Q: What does DFT (r2SCAN) give for sodium tellurite (space group No. 14)?
A: The κph,a (300 K, r2SCAN BTE) is 1.84 W m-1 K-1, the lattice contribution to the thermal conductivity along b at 300 K (Boltzmann transport, r2SCAN meta-GGA) is 1.81 W m-1 K-1, the κL,c(300 K) from DFT (r2SCAN) + phonon BTE is 1.89 W m-1 K-1, the Λ50 at 300 K (phonon BTE, r2SCAN) is 15.6 nm, the κL (avg., isotopically pure, 300 K, r2SCAN-BTE) is 1.86 W m-1 K-1 and the proportion of heat-carrying phonon scattering due to four-phonon interactions in an r2SCAN BTE calculation at 300 K is 12.2 %.

Q: What does r2SCAN+U give for CrHf₂O₆ (space group No. 2)?
A: The mass density is 8.78 g cm⁻³ and the energy above the lowest-energy combination of other phases is 136 meV per atom.

Task: estimate the DFT (r2SCAN) result for Lu₃NiGa₅(101̄0) (space group No. 189) (non-spin-polarized).
Answer: work function Φ 3.66 eV

Q: What does DFT (r2SCAN) give for Sr₄ZrN₄ (space group No. 2)?
A: The heat of formation is -1.13 eV per atom.

Task: estimate the DFT (r2SCAN) result for YTOS(001) (space group No. 139).
Answer: ionization potential (IP) 6.95 eV

Task: estimate the r2SCAN with the gap of HSE06, with independent particles result for Cs₂Mo₃O₁₀ (space group No. 15).
Answer: extinction coefficient κ of the film at a wavelength of 532 nm 0.00 and film n at 532 nm 1.93

Task: estimate the hybrid DFT (HSE06) result for CuIn₅S₈ (space group No. 216).
Answer: net magnetization 0.00 μ_B/atom

Task: estimate the Boltzmann equation in r2SCAN result for icosahedral boron arsenide (B₆As).
Answer: fraction of the phonon thermal conductivity carried by interband tunneling at 300 K (r2SCAN BTE) 0.14 %, κph anisotropy (most conductive over least conductive direction) at T = 300 K in r2SCAN 1.21, lattice thermal conductivity along the least conductive direction at 300 K (r2SCAN) 121.77 W m-1 K-1, mode-averaged phonon linewidth normalized by frequency at 300 K with the r2SCAN meta-GGA 0.2 % and isotropic average of the lattice thermal conductivity tensor at 300 K (Boltzmann transport, r2SCAN meta-GGA) 139.19 W m-1 K-1
When B6As (R-3m) is measured, the thermal conductivity is 1.2 W/(cm K) (boron carbide type, rhombohedral, 300 K, crystal orientation not reported).

Q: What does DFT (r2SCAN) give for the (301) surface of Cu8As (space group I4/mmm)?
A: The surface energy σ is 1.23 J m-2.

Task: estimate the r2SCAN with the gap of HSE06, with independent particles result for rock-salt CoO (space group Fm-3m).
Answer: extinction coefficient κ of the film at a wavelength of 193 nm 0.71 and film n at 193 nm 3.31

Task: estimate the DFT (r2SCAN) result for Li₂Ni₁₂Si₇ (space group No. 174).
Answer: shear modulus 47 GPa and Young's modulus 128 GPa

Q: What does r2SCAN+rVV10 give for Bi₂Ga₂Te₅(0001) (space group No. 164)?
A: The surface energy σ is 0.18 J m-2.